{"compound": "monoclinic hafnia", "space_group": "P2₁/c", "system": "Liᵢ, q = +1", "method": "DFT (r2SCAN)", "Bader atomic charge at a single O site (distance to defect centre: 1.8 Å) [e]": -1.34, "Bader atomic charge at a single O site (distance to defect centre: 1.9 Å) [e]": -1.35, "q_Bader(O) for one atom 2.1 Å from the defect center (lower of 2 distinct values at this distance) [e]": -1.39, "partial charge q from Bader analysis of one O atom 2.1 Å away from the defect center, the higher in signed value of 2 types there [e]": -1.33, "Bader atomic charge at a single O site (distance to defect centre: 2.2 Å) [e]": -1.33, "Bader atomic charge at a single Hf site (distance to defect centre: 2.4 Å) [e]": 2.60}
{"compound": "hydroxylated α-cristobalite SiO₂(101) (single silanols, 4.9 OH/nm²)", "system": "surface O atom (bonded to Si, and to Hf of the adsorbate; 0.3 Å below the adsorbate-free surface's top heavy atom) beside the adsorbed product of the step O-HfCl3* + tBuOH → O-HfCl2(OtBu)* + HCl (earlier: HfCl4 binds at O-H and loses Cl as HCl), adsorbate coverage of 0.61 per nm²", "method": "r²SCAN on r²SCAN+rVV10 geometries", "remark": "the product may have lower forms", "Q_Bader of O (ground state) [e]": -1.44, "Bader charge on O in the core-hole state, including the charge of the hole [e]": -0.82}
{"compound": "alpha-aluminum oxide", "space_group": "R3̄c", "system": "Vac_O-Mg_Al associate, q = +1", "method": "DFT (r2SCAN)", "Bader atomic charge at a single O site (distance to defect centre: 2.1 Å) [e]": -1.66, "Bader atomic charge at a single O site (distance to defect centre: 2.2 Å) [e]": -1.66, "mean Bader charge on 2 O atoms at 2.3 Å from the defect centre [e]": -1.65, "Bader atomic charge at a single Al site (distance to defect centre: 2.4 Å) [e]": 2.48, "Bader atomic charge at a single O site (distance to defect centre: 2.7 Å) [e]": -1.68, "Bader atomic charge at a single Al site (distance to defect centre: 2.8 Å) [e]": 2.47}